According to PBEsol, a neutral missing selenium atom (site 6 of 6) in a sheet of Pt2SSe3 (36-atom cell, μi = μi(pure element)) has a formation enthalpy of 2.07 eV. At the PET-OMat-S (machine-learned potential) level, neutral hydrogen at an interstitial site in W2VReS8 (Imm2) (24-atom cell, μi = μi(pure element)) (remark: doubtful: it includes the strain energy of another functional's geometry) shows a formation enthalpy of 0.88 eV. According to HSE06, BaSrLa2Co4O10 (I4/mmm) (remark: doubtful: it includes the strain energy of another functional's geometry) has a formation energy of -2.26 eV per atom. At the r2SCAN level, antimony incorporated on the phosphorus sublattice (next to 2 P) in HgP2 (P43212) (sublattice concentration 1/32) shows a lattice parameter a of 5.324 Å, a c lattice constant of 19.79 Å, a mean distance between the dopant and its 2 nearest neighbours of 2.485 Å and a relative change in mean atomic volume of 1.437 %.